Formula, Space group, Case, Method, Remark, Work function [eV]
Ca2Au2Cu, Immm, "(100) surface, 8.4 Å film", HSE06, -, 3.08
Fe2AgS3, P21/c, "(010) surface, 9.2 Å film", HSE06, doubtful, 5.85